According to r2SCAN+D3(BJ), demicheleite-(Cl) (BiSCl) (3 GPa) has a maximum distance from S to its first-shell neighbors of 2.678 angstrom and a change in cell volume of -8.196 %.
At the PBE+D3(BJ) level, NbW3S7Se in Pm (-0.75% uniaxial strain along [010]) shows a maximum distance from S to its first-shell neighbors of 2.456 angstrom and a ⟨ε_⊥⟩ of 0.123 %.